DFT results

La2Pt3Pd4 (Fmmm) | MACE-MPA-0 (machine-learned potential) | heat of formation: -0.8 eV/atom
C7H10O5 (P21), under 3 GPa pressure | r2SCAN+D3(BJ) (remark: doubtful) | directional harmonic mean hole mass ⟨1/mh*⟩⁻¹: 6.040 m_0